First-principles data

With r²SCAN+rVV10, we obtain for RbCaSb (P4/nmm, #129) (for T = 300 K) a lattice thermal conductivity of 1.7 W/(m K), an isotopically pure lattice thermal conductivity of 1.7 W/(m K), a lattice thermal conductivity in 100 nm grains of 1.3 W/(m K), a lattice thermal diffusivity of 1.7 mm²/s, an isochoric heat capacity of 1.00 MJ/(m³ K) and a heat capacity weighted anharmonic linewidth percent of frequency of 2.6.
With r²SCAN+U, we obtain for MnSi(BO3)2 (R-3, #148) (for T = 600 K) a lattice thermal conductivity of 7.3 W/(m K), an isotopically pure lattice thermal conductivity of 7.4 W/(m K), a lattice thermal conductivity in 100 nm grains of 6.0 W/(m K), a lattice thermal diffusivity of 1.9 mm²/s, an isochoric heat capacity of 3.94 MJ/(m³ K) and a heat capacity weighted anharmonic linewidth percent of frequency of 2.2.
Calculations on CaW2O6 (C2/m, #12) (for T = 600 K) with r²SCAN+U yield a lattice thermal conductivity (a) of 3.6 W/(m K), a lattice thermal conductivity (b) of 3.8 W/(m K) and a lattice thermal conductivity (c) of 1.9 W/(m K).
Calculations on ordered ZnSe0.875S0.125 (F-43m, #216) (for T = 300 K) with r²SCAN yield a lattice thermal conductivity of 15 W/(m K), an isotopically pure lattice thermal conductivity of 15 W/(m K), a lattice thermal conductivity in 100 nm grains of 6.4 W/(m K), a lattice thermal diffusivity of 8.3 mm²/s, an isochoric heat capacity of 1.75 MJ/(m³ K) and a heat capacity weighted anharmonic linewidth percent of frequency of 1.2.
With r²SCAN+U, we obtain for In3CrO6 (R-3) (at 600 K) a lattice thermal conductivity of 6.3 W/(m K), an isotopically pure lattice thermal conductivity of 6.3 W/(m K), a lattice thermal conductivity in 100 nm grains of 3.9 W/(m K), a lattice thermal diffusivity of 2.0 mm²/s, an isochoric heat capacity of 3.16 MJ/(m³ K) and a heat capacity weighted anharmonic linewidth percent of frequency of 3.2.
With r²SCAN, we obtain for NiFeSe4 (P2_1/c, #14) (for T = 600 K) a lattice thermal conductivity of 5.3 W/(m K), an isotopically pure lattice thermal conductivity of 5.5 W/(m K), a lattice thermal conductivity in 100 nm grains of 4.4 W/(m K), a lattice thermal diffusivity of 2.3 mm²/s, an isochoric heat capacity of 2.37 MJ/(m³ K) and a heat capacity weighted anharmonic linewidth percent of frequency of 1.1.
With r²SCAN+U, we obtain for SrLaMnTaO6 (Pc, #7) (for T = 300 K) a lattice thermal conductivity (a) of 3.0 W/(m K), a lattice thermal conductivity (b) of 2.6 W/(m K) and a lattice thermal conductivity (c) of 3.1 W/(m K).
Calculations on LiGeBO4 (I-4) (at 300 K) with r²SCAN yield a lattice thermal conductivity (a) of 22 W/(m K), a lattice thermal conductivity (b) of 22 W/(m K) and a lattice thermal conductivity (c) of 22 W/(m K).